Relaxed structures from a DFT study of interstitial Cu at the Ga core of the Lomer edge dislocation in GaAs (F-43m)

They can include metastable forms and reference structures, such as a clean host or a free molecule. Learned potentials proposed many of the starting structures, and made any amorphous part.

The defect in the dipole's cell (As280CuGa280, charge +2, net moment 0.8 μB), relaxed in r2SCAN:
561
Lattice="19.9079 -20.1493 -2.0116 19.9108 20.1493 1.9971 0 0 16.0337" pbc="T T T"
Ga 19.906 -18.008 -0.007
As 21.981 -16.553 -0.01
As 18.048 -16.503 -0.009
Ga 24.435 -12.28 -0.013
Ga 20.44 -12.243 -0.01
Ga 16.549 -12.132 -0.007
Ga 12.637 -11.97 -0.005
As 26.522 -10.898 -0.017
As 22.456 -10.811 -0.012
As 10.622 -10.662 -0.003
As 14.642 -10.666 -0.006
As 18.533 -10.743 -0.008
Ga 8.628 -6.67 0.001
Ga 12.601 -6.664 -0.003
Ga 16.503 -6.548 -0.007
Ga 20.381 -6.474 -0.011
Ga 24.392 -6.475 -0.014
Ga 28.476 -6.388 -0.016
Ga 32.579 -6.39 -0.017
As 10.614 -5.353 0.002
As 6.72 -5.223 0.003
As 14.503 -5.205 -0.002
As 18.369 -5.032 -0.01
As 22.333 -5.03 -0.012
As 26.368 -4.981 -0.014
As 34.685 -4.984 -0.016
As 30.527 -4.863 -0.016
Ga 9.337 -1.234 0.034
Ga 5.389 -0.935 0.008
Ga 1.492 -0.758 -0.002
Ga 15.73 -0.828 -0.017
Ga 19.726 -0.747 -0.012
Ga 23.753 -0.703 -0.012
Ga 37.299 -0.705 -0.016
Ga 27.835 -0.624 -0.013
Ga 33.223 -0.623 -0.015
Ga 11.844 -1.138 0.058
Cu 9.809 1.143 0.965
As 10.892 3.049 1.901
As 19.522 -19.406 1.999
Ga 18.284 -15.09 1.996
Ga 22.242 -15.137 1.999
As 20.32 -13.663 1.996
As 24.333 -13.729 1.996
As 16.475 -13.507 1.998
Ga 22.462 -9.366 1.992
Ga 26.51 -9.404 1.987
Ga 10.619 -9.322 2.002
Ga 14.633 -9.322 1.998
Ga 18.535 -9.35 1.996
As 8.61 -8.007 2.006
As 12.629 -8.004 2.001
As 16.581 -7.918 1.997
As 20.479 -7.896 1.993
As 24.475 -7.936 1.99
As 28.518 -7.887 1.987
Ga 10.603 -4.025 2.002
Ga 6.821 -3.879 2.01
Ga 14.382 -3.837 1.994
Ga 18.176 -3.624 1.995
Ga 22.15 -3.6 1.992
Ga 26.235 -3.526 1.99
Ga 34.815 -3.529 1.989
Ga 30.527 -3.369 1.989
As 8.769 -2.516 2.02
As 12.418 -2.491 2.014
As 5.069 -2.26 2.041
As 16.128 -2.209 1.996
As 20.068 -2.15 1.994
As 24.076 -2.12 1.993
As 36.971 -2.123 1.989
As 28.234 -2.027 1.991
As 32.819 -2.026 1.989
Ga 7.679 1.749 2.045
Ga 13.218 1.947 1.987
Ga 3.948 2.086 2.012
Ga 17.254 2.095 1.995
Ga 21.231 2.142 1.994
Ga 25.152 2.204 1.994
Ga 35.906 2.207 1.989
Ga 28.802 2.684 1.992
Ga 32.261 2.686 1.992
As 6.083 3.53 2.003
As 15.118 3.487 1.994
As 19.154 3.587 1.996
As 23.099 3.64 1.997
As 26.784 3.939 1.994
As 34.277 3.943 1.991
As 30.531 4.285 1.992
Ga 8.61 7.7 1.988
Ga 12.643 7.707 1.988
Ga 16.719 7.86 1.995
Ga 20.709 7.897 1.997
Ga 24.602 8.012 1.996
Ga 28.517 8.178 1.994
As 10.623 9.225 1.991
As 14.636 9.253 1.993
As 18.694 9.331 1.997
As 22.616 9.398 1.998
As 26.511 9.479 1.997
Ga 24.631 13.583 1.998
Ga 16.753 13.669 1.995
Ga 20.753 13.659 1.997
As 18.808 15.113 1.995
As 22.765 15.096 1.997
Ga 19.931 -18.004 4.001
As 22.024 -16.561 4.001
As 18.063 -16.505 4
Ga 24.428 -12.277 3.999
Ga 20.438 -12.241 4
Ga 16.547 -12.131 4.002
Ga 12.636 -11.968 4.004
As 26.521 -10.902 3.987
As 22.453 -10.807 3.998
As 10.621 -10.661 4.007
As 14.641 -10.665 4.003
As 18.532 -10.741 4.001
Ga 8.629 -6.669 4.011
Ga 12.6 -6.661 4.003
Ga 16.501 -6.547 3.999
Ga 20.381 -6.475 3.998
Ga 24.391 -6.475 3.994
Ga 28.475 -6.388 3.991
Ga 32.578 -6.39 3.991
As 10.615 -5.35 4.009
As 6.72 -5.224 4.019
As 14.503 -5.202 3.999
As 18.368 -5.033 3.999
As 22.333 -5.03 3.997
As 26.368 -4.982 3.994
As 34.684 -4.984 3.993
As 30.527 -4.863 3.992
Ga 9.387 -1.219 4.005
Ga 11.831 -1.199 4.008
Ga 1.493 -0.756 4.012
Ga 15.705 -0.821 4.003
Ga 19.72 -0.746 3.999
Ga 23.751 -0.702 3.997
Ga 37.298 -0.704 3.994
Ga 27.834 -0.623 3.996
Ga 33.222 -0.623 3.994
As 13.527 0.528 3.989
As 3.623 0.685 4.018
As 17.589 0.689 4.001
As 21.613 0.743 4
As 25.641 0.817 3.999
As 35.414 0.82 3.994
As 29.288 1.347 3.997
As 31.773 1.349 3.996
Ga 10.638 4.561 3.988
Ga 6.386 4.927 4.032
Ga 14.862 4.906 4.002
Ga 18.904 5.005 4.002
Ga 22.866 5.054 4.001
Ga 26.69 5.31 3.999
Ga 34.374 5.314 3.996
Ga 30.532 5.583 3.997
As 8.596 6.168 3.978
As 12.66 6.176 3.979
As 16.816 6.411 4.004
As 20.829 6.477 4.003
As 24.677 6.638 4.001
As 28.524 6.846 3.999
As 32.539 6.848 3.997
Ga 10.621 10.733 3.995
Ga 14.641 10.744 3.997
Ga 18.682 10.773 4.002
Ga 22.608 10.789 4.003
Ga 26.514 10.822 4.002
As 16.673 12.21 4
As 20.663 12.241 4.003
As 24.562 12.22 4.004
As 12.63 12.261 3.997
Ga 18.983 16.541 4.001
Ga 22.928 16.489 4.01
As 21.062 17.99 4.002
Ga 5.456 -0.87 4.052
As 7.639 0.458 4.083
As 19.539 -19.404 6.005
Ga 18.287 -15.089 6.005
Ga 22.249 -15.135 6.005
As 20.323 -13.664 6.004
As 24.34 -13.735 6
As 16.476 -13.507 6.007
Ga 22.46 -9.364 6.001
Ga 26.51 -9.406 5.993
Ga 10.62 -9.32 6.011
Ga 14.632 -9.319 6.007
Ga 18.534 -9.348 6.004
As 8.611 -8.005 6.017
As 12.629 -8 6.009
As 16.58 -7.916 6.004
As 20.478 -7.895 6.003
As 24.475 -7.937 5.997
As 28.518 -7.888 5.994
Ga 10.607 -4.016 6.01
Ga 6.835 -3.857 6.019
Ga 14.383 -3.844 6.004
Ga 18.176 -3.624 6.003
Ga 22.15 -3.601 6.001
Ga 26.235 -3.527 5.999
Ga 34.817 -3.528 5.997
Ga 30.527 -3.369 5.997
As 8.782 -2.5 6.011
As 12.432 -2.492 6.009
As 5.079 -2.244 6.048
As 16.127 -2.211 6.005
As 20.068 -2.15 6.003
As 24.076 -2.121 6.001
As 36.974 -2.122 5.998
As 28.233 -2.027 6
As 32.82 -2.026 5.998
Ga 8.15 1.92 6.03
Ga 13.078 1.893 5.998
Ga 4.023 2.095 6.017
Ga 17.2 2.092 6.003
Ga 21.21 2.143 6.003
Ga 25.144 2.205 6.003
Ga 35.915 2.209 5.997
Ga 28.8 2.685 6.001
Ga 32.263 2.687 6
As 10.615 3.062 5.998
As 6.213 3.467 6.014
As 15.012 3.458 6.004
As 19.116 3.581 6.006
As 23.084 3.639 6.005
As 26.779 3.939 6.003
As 34.282 3.942 6
As 30.531 4.285 6.001
Ga 8.611 7.693 5.991
Ga 12.634 7.695 5.989
Ga 16.717 7.862 6.006
Ga 20.708 7.899 6.007
Ga 24.602 8.013 6.006
Ga 28.517 8.179 6.004
As 10.621 9.222 5.994
As 14.63 9.247 5.997
As 18.693 9.332 6.008
As 22.615 9.398 6.008
As 26.51 9.48 6.007
Ga 24.632 13.583 6.01
Ga 16.752 13.669 6.004
Ga 20.752 13.658 6.01
As 18.807 15.112 6.006
As 22.763 15.093 6.018
Ga 19.939 -18.002 8.008
As 22.033 -16.561 8.007
As 18.068 -16.506 8.008
Ga 24.43 -12.281 8.002
Ga 20.438 -12.24 8.008
Ga 16.547 -12.13 8.01
Ga 12.636 -11.967 8.013
As 26.515 -10.893 8
As 22.454 -10.809 8.004
As 10.622 -10.659 8.016
As 14.64 -10.662 8.012
As 18.531 -10.739 8.011
Ga 8.631 -6.662 8.019
Ga 12.6 -6.659 8.013
Ga 16.503 -6.549 8.009
Ga 20.381 -6.474 8.006
Ga 24.393 -6.477 8.003
Ga 28.476 -6.389 8
Ga 32.579 -6.39 7.998
As 10.618 -5.344 8.018
As 6.725 -5.215 8.024
As 14.507 -5.205 8.011
As 18.368 -5.033 8.007
As 22.334 -5.031 8.005
As 26.368 -4.982 8.002
As 34.686 -4.984 8.001
As 30.527 -4.864 8
Ga 9.394 -1.226 8.018
Ga 11.829 -1.228 8.021
Ga 5.529 -0.822 8.028
Ga 15.695 -0.822 8.007
Ga 1.517 -0.747 8.017
Ga 19.712 -0.745 8.006
Ga 23.747 -0.702 8.005
Ga 37.308 -0.702 8.001
Ga 27.833 -0.623 8.004
Ga 33.226 -0.622 8.002
As 7.732 0.526 8.022
As 13.498 0.522 8.01
As 3.656 0.693 8.02
As 17.575 0.692 8.008
As 21.605 0.744 8.007
As 25.638 0.818 8.007
As 35.422 0.821 8.001
As 29.289 1.347 8.005
As 31.774 1.349 8.004
Ga 10.616 4.623 7.991
Ga 6.395 4.917 8.014
Ga 14.839 4.904 8.005
Ga 18.894 5.005 8.009
Ga 22.861 5.054 8.009
Ga 26.689 5.311 8.007
Ga 34.375 5.315 8.004
Ga 30.532 5.584 8.006
As 8.582 6.2 8.002
As 12.654 6.196 7.997
As 16.802 6.404 8.007
As 20.824 6.475 8.011
As 24.675 6.637 8.01
As 28.524 6.846 8.008
As 32.539 6.849 8.006
Ga 10.62 10.732 8.002
Ga 14.637 10.741 8.003
Ga 18.682 10.774 8.012
Ga 22.609 10.79 8.013
Ga 26.515 10.824 8.012
As 16.671 12.208 8.007
As 20.663 12.241 8.015
As 24.562 12.22 8.016
As 12.629 12.26 8.005
Ga 18.988 16.544 8.01
Ga 22.943 16.502 8.024
As 21.067 17.992 8.014
As 19.54 -19.403 10.012
Ga 18.288 -15.089 10.012
Ga 22.251 -15.136 10.01
As 20.325 -13.665 10.011
As 24.34 -13.733 10.007
As 16.477 -13.507 10.014
Ga 22.461 -9.365 10.008
Ga 26.51 -9.404 10.006
Ga 10.621 -9.317 10.02
Ga 14.631 -9.317 10.016
Ga 18.531 -9.345 10.015
As 8.614 -7.999 10.026
As 12.628 -7.995 10.021
As 16.577 -7.91 10.02
As 20.478 -7.896 10.01
As 24.475 -7.936 10.008
As 28.518 -7.886 10.004
Ga 10.608 -4.015 10.023
Ga 6.838 -3.854 10.028
Ga 14.387 -3.851 10.019
Ga 18.176 -3.623 10.01
Ga 22.149 -3.601 10.009
Ga 26.235 -3.527 10.007
Ga 34.82 -3.528 10.005
Ga 30.529 -3.369 10.005
As 8.785 -2.498 10.026
As 12.439 -2.501 10.03
As 5.106 -2.216 10.027
As 16.125 -2.211 10.011
As 20.066 -2.149 10.01
As 24.075 -2.12 10.009
As 36.98 -2.121 10.005
As 28.233 -2.027 10.008
As 32.823 -2.026 10.006
Ga 8.179 1.923 10.011
Ga 13.059 1.911 10.005
Ga 4.041 2.104 10.018
Ga 17.193 2.095 10.009
Ga 21.207 2.144 10.011
Ga 25.143 2.205 10.011
Ga 35.919 2.209 10.005
Ga 28.8 2.684 10.009
Ga 32.264 2.687 10.008
As 10.62 3.096 9.996
As 6.231 3.469 10.014
As 15.006 3.461 10.01
As 19.112 3.581 10.013
As 23.082 3.638 10.013
As 26.779 3.938 10.011
As 34.284 3.942 10.008
As 30.531 4.284 10.009
Ga 8.604 7.712 10.007
Ga 12.635 7.706 10.002
Ga 16.713 7.858 10.01
Ga 20.708 7.899 10.015
Ga 24.603 8.013 10.014
Ga 28.518 8.18 10.012
As 10.62 9.23 10.007
As 14.631 9.252 10.007
As 18.69 9.328 10.014
As 22.616 9.399 10.017
As 26.512 9.481 10.017
Ga 24.639 13.59 10.018
Ga 16.754 13.671 10.01
Ga 20.758 13.664 10.018
As 18.811 15.114 10.013
As 22.77 15.1 10.025
Ga 19.934 -18.004 12.016
As 22.03 -16.562 12.015
As 18.066 -16.505 12.016
Ga 24.433 -12.278 12.009
Ga 20.439 -12.241 12.014
Ga 16.548 -12.131 12.017
Ga 12.637 -11.969 12.02
As 26.522 -10.898 12.012
As 22.455 -10.809 12.012
As 10.622 -10.661 12.022
As 14.641 -10.664 12.019
As 18.532 -10.741 12.017
Ga 8.634 -6.658 12.031
Ga 12.6 -6.655 12.026
Ga 16.495 -6.541 12.027
Ga 20.381 -6.476 12.014
Ga 24.391 -6.475 12.011
Ga 28.476 -6.388 12.009
Ga 32.58 -6.389 12.007
As 10.619 -5.336 12.036
As 6.734 -5.203 12.04
As 14.498 -5.191 12.039
As 18.368 -5.034 12.014
As 22.333 -5.03 12.013
As 26.368 -4.982 12.011
As 34.687 -4.984 12.009
As 30.528 -4.863 12.009
Ga 9.406 -1.201 12.014
Ga 11.838 -1.218 12.031
Ga 5.53 -0.813 12.021
Ga 15.7 -0.82 12.011
Ga 1.517 -0.748 12.023
Ga 19.715 -0.745 12.014
Ga 23.748 -0.702 12.013
Ga 37.309 -0.702 12.009
Ga 27.834 -0.624 12.012
Ga 33.227 -0.622 12.01
As 7.736 0.538 12.015
As 13.506 0.529 12.009
As 3.656 0.696 12.02
As 17.579 0.693 12.014
As 21.607 0.744 12.015
As 25.639 0.818 12.015
As 35.422 0.821 12.009
As 29.29 1.347 12.013
As 31.775 1.349 12.012
Ga 10.621 4.629 11.993
Ga 6.397 4.923 12.007
Ga 14.841 4.908 12.01
Ga 18.895 5.005 12.015
Ga 22.863 5.053 12.017
Ga 26.69 5.31 12.015
Ga 34.376 5.314 12.012
Ga 30.533 5.583 12.013
As 8.586 6.203 12.011
As 12.659 6.202 12.008
As 16.805 6.405 12.015
As 20.825 6.474 12.018
As 24.676 6.636 12.017
As 28.525 6.845 12.015
As 32.54 6.847 12.013
Ga 10.62 10.736 12.013
Ga 14.643 10.749 12.009
Ga 18.684 10.774 12.016
Ga 22.615 10.794 12.021
Ga 26.519 10.828 12.02
As 16.676 12.212 12.014
As 20.665 12.24 12.018
As 24.569 12.227 12.025
As 12.631 12.262 12.014
Ga 18.995 16.545 12.017
Ga 22.963 16.521 12.022
As 21.076 17.997 12.017
As 19.524 -19.405 14.019
Ga 18.287 -15.09 14.02
Ga 22.248 -15.136 14.016
As 20.323 -13.664 14.018
As 24.343 -13.732 14.014
As 16.476 -13.507 14.022
Ga 22.462 -9.366 14.017
Ga 26.51 -9.404 14.013
Ga 10.62 -9.322 14.027
Ga 14.633 -9.321 14.023
Ga 18.536 -9.349 14.021
As 8.611 -8.007 14.03
As 12.629 -8.002 14.026
As 16.581 -7.918 14.025
As 20.479 -7.896 14.019
As 24.475 -7.936 14.016
As 28.519 -7.887 14.013
Ga 10.618 -4.009 14.043
Ga 14.368 -3.821 14.045
Ga 18.178 -3.627 14.016
Ga 22.15 -3.601 14.017
Ga 26.236 -3.526 14.015
Ga 34.818 -3.528 14.013
Ga 30.528 -3.369 14.014
As 8.804 -2.474 14.033
As 5.08 -2.244 14
As 16.131 -2.211 14.014
As 20.068 -2.15 14.018
As 24.076 -2.121 14.017
As 36.976 -2.123 14.012
As 28.234 -2.027 14.016
As 32.821 -2.026 14.014
Ga 13.092 1.904 14.011
Ga 8.173 1.959 13.984
Ga 4.031 2.096 14.02
Ga 17.207 2.093 14.018
Ga 21.214 2.142 14.019
Ga 25.146 2.204 14.019
Ga 35.917 2.208 14.013
Ga 28.801 2.684 14.017
Ga 32.265 2.686 14.017
As 10.636 3.09 14.003
As 6.218 3.478 14.013
As 15.022 3.466 14.016
As 19.121 3.582 14.02
As 23.087 3.638 14.021
As 26.781 3.938 14.019
As 34.284 3.942 14.016
As 30.532 4.284 14.017
Ga 8.613 7.701 14.023
Ga 12.652 7.723 14.003
Ga 16.722 7.863 14.015
Ga 20.711 7.898 14.02
Ga 24.604 8.012 14.021
Ga 28.518 8.179 14.019
As 10.625 9.229 14.017
As 14.643 9.262 14.012
As 18.696 9.332 14.02
As 22.618 9.398 14.022
As 26.513 9.48 14.022
Ga 24.647 13.596 14.031
Ga 16.755 13.67 14.02
Ga 20.758 13.661 14.02
As 18.812 15.113 14.02
As 22.771 15.098 14.016
Ga 6.847 -3.843 14.051
As 12.413 -2.453 14.074
As 7.593 0.516 15.956
As 13.572 0.544 16.025
As 3.627 0.694 16.029
As 17.601 0.693 16.022
As 21.617 0.743 16.023
As 25.643 0.817 16.023
As 35.416 0.82 16.017
As 29.29 1.347 16.021
As 31.774 1.35 16.021
Ga 10.704 4.632 15.985
Ga 6.404 4.927 16.001
Ga 14.873 4.912 16.016
Ga 18.909 5.005 16.023
Ga 22.869 5.053 16.025
Ga 26.692 5.31 16.023
Ga 34.375 5.314 16.02
Ga 30.534 5.583 16.021
As 8.614 6.178 16.028
As 12.697 6.222 16.003
As 16.825 6.414 16.02
As 20.834 6.478 16.025
As 24.68 6.637 16.025
As 28.526 6.846 16.023
As 32.54 6.848 16.021
Ga 10.622 10.735 16.022
Ga 14.642 10.745 16.022
Ga 18.684 10.774 16.025
Ga 22.609 10.789 16.026
Ga 26.515 10.823 16.026
As 16.675 12.21 16.024
As 20.665 12.242 16.025
As 24.563 12.219 16.027
As 12.631 12.262 16.023
Ga 18.989 16.542 16.024
Ga 22.94 16.496 16.02
As 21.07 17.992 16.022
